First-principles data

wurtzite CdTe, Cu substitutional on Cd (Cu(Cd)), substituted fraction x = 1/18
functional: PET-OMat-S (machine-learned potential)
ΔE_sub: 0.93 eV

Heusler Co₂MnSi, Mg substitutional on Si (Mg(Si)), substituted fraction x = 1/8
functional: PBEsol
ΔE_sub: 2.05 eV

V3Ga2N in P4132, F substituting for N, 1 in 4
functional: PBEsol
ΔE_sub: 1.46 eV

Nb5Se4 in I4/m, V substituting for Nb (7-fold site), 1 in 15
functional: PBEsol
ΔE_sub: 0.32 eV

Cs2CaMnF6 in Fm-3m, O substituting for F, 1 in 18
functional: HSE06
ΔE_sub: 3.00 eV

Mg2HgZn2Se5 in I-4m2, P substituting for Se (next to 4 Mg), 1 in 25
functional: r2SCAN+D4
remark: doubtful: it includes the strain energy of another functional's geometry
ΔE_sub: 3.19 eV

orthorhombic Zr₃HfN₂ in Amm2, O substitutional on N (O(N)) (next to 1 Hf and 5 Zr), substituted fraction x = 1/8
functional: PBEsol
ΔE_sub: -1.56 eV

NaCl-type GaN, Ru substitutional on Ga (Ru(Ga)), substituted fraction x = 1/16
functional: LDA
remark: doubtful: it includes the strain energy of another functional's geometry
ΔE_sub: 2.27 eV

Y2Ir2O7 in Fd-3m, Se substituting for O (next to 2 Ir), 1 in 28
functional: MACE-MPA-0 (machine-learned potential)
ΔE_sub: 4.03 eV

VRh3 in Pm-3m, Fe substituting for V, 1 in 8
functional: r2SCAN
ΔE_sub: 1.12 eV

triclinic Sn₂Pb₄S₃Se₃ in P1, Ge substitutional on Pb (Ge(Pb)) (site 4 of 4), substituted fraction x = 1/8
functional: LDA
remark: doubtful: it includes the strain energy of another functional's geometry
ΔE_sub: 0.72 eV

CdAl4As4Se in R3m, Te substituting for As (site 1 of 4), 1 in 16
functional: LDA
remark: doubtful: it includes the strain energy of another functional's geometry
ΔE_sub: 0.92 eV